First-principles data

SnIn2YSe4 (P2/m, No. 10), Bi_Sn, 1 out of 4 by PBEsol -> electronic DOS in a window of about ±0.4 eV centered on the Fermi energy 0.285 states/eV per atom